bond-breaking step that turns adsorbed SiI2 into adsorbed SiI plus iodine adatom on Co/Si-terminated CoSi2(110); rev-vdW-DF2 (remark: not checked against measurements; an adsorbate has partly split); reaction energy E_rxn, non-interacting separate adsorbates -0.55 eV
amorphous Si2N2O with 1.7 NH2, 3.4 OH and 3.4 NH per nm², reaction NH2* + MeOH → OMe* + NH3 (surface group's replacement), simulation box cross-sectional area: 1.18 nm2; r2SCAN+rVV10 (remark: not checked against measurements; one patch of a glass that a learned potential made); reaction energy at the best site found, after byproduct desorption and relative to the separated reactants -0.62 eV
elementary step ZrCl2(ads) + H(ads) → ZrCl(ads) + HCl(ads) on D023-ZrAl3(110) (Al termination); rev-vdW-DF2 (remark: this method puts whole depositions too far uphill); reaction energy E_rxn, non-interacting separate adsorbates 1.94 eV
the reaction ZrCpCl3* + Si* → ZrCpCl2* + SiCl* on Si-terminated ZrSi2(021) (axes c < a < b); r2SCAN+rVV10//rev-vdW-DF2 (remark: this method puts whole depositions too far uphill); reaction energy E_rxn, non-interacting separate adsorbates -0.71 eV
non-crystalline LaAlO3, reaction La-O + HBr → La-Br + H-O of one molecule with one La-O bond, for one 2.36 Å bond chosen as representative, with 8 O around the La under attack and 4 La around the leaving O, at 106°, 106° and 112° to the bond; rev-vdW-DF2 on r2SCAN+rVV10 geometries (remark: the same calculation in r2SCAN+rVV10 missed its lab check on reaction energies; a learned potential made the glass; other bonds change too; the search is unsure in glasses with a metal; the molecule falls apart with no barrier; the attacked bond doesn't fully break; includes a lasting rearrangement of the glass); E(product) − E(empty glass) − E(free molecule) 1.15 eV
(101) face of α-cristobalite (SiO2) bearing 4.9 single silanols (≡Si–OH) per square nanometre, reaction O-AlMeCl* + OH → O-AlCl(CH2)* + H2O (hydrogen abstraction by a radical; following O-H* + AlMe2Cl → O-AlMeCl* + CH4; the grafted Al is bonded to one O and one OH of the surface), simulation box cross-sectional area: 1.63 nm2; rev-vdW-DF2//r2SCAN+rVV10 (remark: not checked against measurements); E_rxn (non-interacting reactants to non-interacting products) -0.86 eV; ΔE (separated reactants → adsorbed products, before desorption) -1.21 eV; energy change on desorption of the product molecule (adsorbed → gas) 0.36 eV
clean Co(0001), reaction Co(C5H5)(CO)* → Co(C5H5)* + CO* (further dissociation; following CoCp(CO)2 → Co(C5H5)(CO)* + CO*; the grafted Co is bonded to four Co of the surface), slab model with a 0.84 nm² lateral cell; RPBE//r2SCAN+rVV10 (remark: not checked against measurements); reaction energy ΔE -0.02 eV; reaction energy to the product, at the best site found -0.19 eV
formation of AlH2* and N(CH3)3* from AlH2(N(CH3)3)* on the Ni2Al3(10-11) surface terminated by Al atoms; optB88-vdW//rev-vdW-DF2 (remark: this method puts whole depositions too far uphill); reaction energy E_rxn, non-interacting separate adsorbates -0.08 eV
hydroxylated monoclinic HfO2(001), with 7.6 bridging OH per nm², reaction O-H* + O-Si(SiCl3)Cl2* → (O)2Si(SiCl3)Cl* + HCl (later ligand exchange; following O-H* + Si2Cl6 → O-Si(SiCl3)Cl2* + HCl; the grafted Si is bonded to two O and one OH of the surface; SiCl3 = trichlorosilyl), 1.06 nm² cell; r2SCAN+rVV10 (remark: not checked against measurements); reaction energy ΔE with the products at infinite separation 1.80 eV; reaction energy to the separated products, at the best site found 0.77 eV
reaction NH* → H* + N* on Al/Co-terminated CoAl(110) precovered with 6.6 AlCl per nm², slab area 0.91 × 10⁻¹⁴ cm² per cell; RPBE//rev-vdW-DF2 (remark: not checked against measurements); reaction energy E_rxn, non-interacting separate adsorbates 0.20 eV
the reaction CH3C(CH2)CH2* → CH3C(CH)CH2* + H* on Al/Cu-terminated η2-CuAl(001) (axes b < c < a); optB88-vdW//rev-vdW-DF2 (remark: not checked against measurements); reaction energy E_rxn, non-interacting separate adsorbates 0.32 eV
threefold-coordinated (sp²) amorphous BN, reaction B-N + HBr → B-Br + H-N of one molecule with one B-N bond, attack at B 3-fold coordinated by N, leaving N 3-fold coordinated by B at 102° and 143° to the reacting bond, one 1.48 Å bond chosen for low product energy; PBE0-D3(BJ) on r2SCAN+rVV10 geometries (remark: the same calculation in r2SCAN+rVV10 missed its lab check on reaction energies; the glass is a bond-switching model; other bonds change too; the molecule splits at another bond first); E(product) − E(empty glass) − E(free molecule) -2.15 eV
fluorinated (111)-oriented slab of bixbyite Y2O3 with 9.3 × 10¹⁴ fluorine atoms per cm², etch step HBr(g) → Br (on 1 Y) + H (on 1 O) (HBr splitting its H-Br bond, starting over Y and O), periodic surface cell, 1.94 nm² in area; ωB97M-V//r2SCAN+rVV10 (remark: not checked against measurements; the surface has many forms, and lower ones may exist); energy of reaction, separated reactants to product -1.80 eV
reaction Al(N(CH3)2)Cl2* → AlCl2* + N(CH3)2* on Al/Cu-terminated θ-CuAl2(101); optB88-vdW//rev-vdW-DF2 (remark: this method puts whole depositions too far uphill); reaction energy E_rxn, non-interacting separate adsorbates 0.52 eV
hydrogen-terminated silicon (110) with one Si-H bond per top-layer atom, etch step F(g) → F (on the site's neighbour Si), with the surface's Si-Si (the named bond) parted (the first reaction of F• near the Si-Si chain bond of (*Si)(*SiH)SiF2; once the site has reacted with 1 HF), simulation box with 1.25 nm² in-plane area; rev-vdW-DF2//r2SCAN+rVV10 (remark: not checked against measurements); relative energy of the product (separated reactants = 0) -3.49 eV
reaction Ir(cyclo[CCH2CH2CHCHCH2CH2CH])(MeCp)* → Ir(MeCp)* + cyclo[CCH2CH2CHCHCH2CH2CH]* on Ir(111) precovered with 3.7 N per nm², slab area 1.61 × 10⁻¹⁴ cm² per cell; RPBE//rev-vdW-DF2 (remark: this method puts whole depositions too far uphill; an adsorbate's ring lies on the surface, and has nearly left its metal); reaction energy E_rxn, non-interacting separate adsorbates -0.82 eV
reaction chd* → cyclo[CH2CHCHCHCHCH]* + H* on Si/Ti-terminated Ti5Si3(0001), chd: 1,3-cyclohexadiene; optB88-vdW//rev-vdW-DF2 (remark: not checked against measurements; the program warned about an electronic state); reaction energy E_rxn, non-interacting separate adsorbates -0.93 eV
CoCl2(10-14) slab, ligand transfer Cl* + H(Me2amd) → Me2amd* + HCl (Me2amd = N,N'-dimethylacetamidinate), which hands Me2amd to a top Co atom (originally bonded to 5 Cl), periodic surface cell, 1.49 nm² in area; RPBE//r2SCAN+rVV10 (remark: not checked against measurements; the product has a lower form); energy of the separated products relative to the separated reactants 1.04 eV; energy of the desorbed gaseous product relative to its adsorbed state -0.25 eV
Si0.5Ge0.5(100)-(2×1), with one H on each dimer atom, etch step (*Si)Ge(OH)3 + H2O(g) → *SiH + Ge(OH)4(g) (H2O breaking the last Ge-Si back bond; once the site has reacted with 2 H2O), at the Ge that starts bonded to O at 1.78, O at 1.79, O at 1.80 and Si at 2.39 Å, whose 2.39 Å bond breaks, 1.22 nm² cell; HSE06-D3(BJ)//r2SCAN+rVV10 (remark: not checked against measurements; may include the relief of strain in an etched pit; one random arrangement of the alloy); E_rxn (non-interacting products minus non-interacting reactants) 0.17 eV; energy of the adsorbed products relative to the separated reactants -0.37 eV; energy required to desorb the volatile reaction product 0.55 eV
clean Pt(111), reaction W(CO)5* → W(CO)4* + CO* (further dissociation; following W(CO)6 → W(CO)5* + CO*; the grafted W is bonded to four Pt of the surface), slab model with a 1.07 nm² lateral cell; RPBE//r2SCAN+rVV10 (remark: not checked against measurements; its electronic state is in doubt); reaction energy ΔE -0.06 eV; reaction energy to the product, at the best site found -0.39 eV
fluorinated (111)-oriented slab of bixbyite In2O3 with 3.4 × 10¹⁴ fluorine atoms per cm², ligand transfer F* + AlCl(CH3)2 → CH3* + AlFCl(CH3), which hands CH3 to a top In atom (originally bonded to 3 O and 3 F; already with 2 CH3 in place of as many F; already 2.7 Å from its original site), periodic surface cell, 1.78 nm² in area; HSE06-D3(BJ)//r2SCAN+rVV10 (remark: not checked against measurements; other bonds change too); energy of the separated products relative to the separated reactants -0.17 eV; reaction energy before product desorption, relative to the separated reactants -2.40 eV; energy of the desorbed gaseous product relative to its adsorbed state 2.24 eV
otherwise clean GaP(001)-(2×4) with mixed dimers, reaction C2H5* + H* → C2H6(g) (recombinative desorption) at the two atoms of one dimer (Ga-C2H5 and P-H), simulation box cross-sectional area: 2.36 nm2; HSE06-D3(BJ)//r2SCAN+rVV10 (remark: not checked against measurements; the surface rearranged as it relaxed); reaction energy ΔE with the products at infinite separation 0.22 eV; ΔE_rxn to the adsorbed products, prior to product desorption -0.02 eV; energy change on desorption of the product molecule (adsorbed → gas) 0.24 eV
reaction Sc(CH3NCH2)(N(CH3)2)* → Sc(N(CH3)2)* + CH3NCH2* on Sc/Si-terminated ScSi(010) (axes c < a < b); r2SCAN+rVV10//rev-vdW-DF2 (remark: this method puts whole depositions too far uphill); reaction energy E_rxn, non-interacting separate adsorbates 1.78 eV
decomposition of adsorbed Al(CH3)3Cl to adsorbed Al(CH3)2Cl and adsorbed CH3 on the Rh(100) surface; optB88-vdW//rev-vdW-DF2 (remark: this method puts whole depositions too far uphill); reaction energy E_rxn, non-interacting separate adsorbates -1.21 eV